Computed values

compound, theory, result
"interfacial Si migration in Si(110)/SiO2 (model G, entry 55, route Si(0)-C-O, C-substituted Si(+1) site, Si-Si = 2.34 Å, Si-O-Si = 150 deg, strain = +1.0%)", "HSE06 (CP2K, on a learned potential's structure)", formation energy relative to the atom in crystalline Si 2.55 eV; energy change in the hop -2.43 eV
adsorbed oxygen on a single-layer Ag skin on Au(111) (slab strained by +2%), "r2SCAN (our DFT code, four layers)", O adsorption energy at 1/4 ML -0.673 eV; change in work function at 1/4 ML 1.06 eV
"Si(110)/SiO2 interface (model C, -0.1% applied strain) with an atom of sulfur migrating along Si³⁺–O–Si⁴⁺ (bridge 12, bridging angle 136°)", HSE, formation energy relative to the atom in crystalline Si 2.90 eV; energy change in the hop -0.105 eV; migration barrier 0.868 eV
"P hopping along O-Si⁴⁺-O at a Si(110)/SiO2 interface, model C (around 23: Si-O-Si 140° and 130°) at +4.0% strain", PET-MAD (a learned potential), formation energy relative to the atom in crystalline Si 3.66 eV; energy change in the hop -0.0908 eV
(11-21) grain boundary in Ru with O substituted at both the large- and small-volume sites, PET-MAD (a learned potential), segregation energy per defect -0.88 eV; boundary energy -0.662 J/m²; excess volume 1.01 Å
"Ge migration along the O-Si⁴⁺-O path at the Si(110)/SiO2 interface under -5.0% strain (model D, around site 20, Si-O-Si angles 140° and 144°)", PET-MAD (a learned potential), formation energy relative to the atom in crystalline Si 4.42 eV; migration barrier 0.482 eV
"Sb substituting for Ge in plane 1 at the interface of amorphous Ti0.50(Si,Ge)0.50 on Si0.5Ge0.5 (site 4, with 2 Ti, 2 Ge and 1 Si neighbors, sample 19)", "PET-MAD (a learned potential, unrelaxed)", segregation energy from the bulk -0.732 eV
oxygen on a monolayer of Pt on Au(111), the mean of r2SCAN and BEEF-vdW, O adsorption energy at 1/4 ML -1.51 eV; O adsorption energy from 1/4 to 1/2 ML -0.93 eV; O adsorption energy from 1/2 to 1 ML 0.371 eV; change in work function at 1/4 ML -0.081 eV; upright O vibration at 1/4 ML 386 cm⁻¹; energy of swapping the top two layers under oxygen 0.39 eV/atom
"selenium dopant at void site 2, surrounded by 3 Ti and 7 Si atoms, in an amorphous Ti0.50Si0.50 contact layer on silicon (wide sample 2)", "PET-MAD (a learned potential, unrelaxed)", segregation energy from the bulk 2.31 eV
a Σ11(113) grain boundary in Mo with S in hole 1, PET-MAD (a learned potential), segregation energy per defect -2.49 eV; boundary energy 0.559 J/m²; excess volume 0.546 Å
O* on the Al monolayer of Al/Os/Ir(111), HSE06 (VASP), O adsorption energy at 1/4 ML -4.88 eV; change in work function at 1/4 ML 0.33 eV
O on the Cu(111)-supported Ni monolayer with an interlayer of Zn (slab strained by -2%), "BEEF-vdW (VASP, free layers: 2, k points: 12, layers: 4)", O adsorption energy at 1/4 ML -2.07 eV; O adsorption energy from 1/4 to 1/2 ML -1.27 eV; O adsorption energy from 1/2 to 1 ML 0.307 eV; change in work function at 1/4 ML 0.55 eV; upright O vibration at 1/4 ML 473 cm⁻¹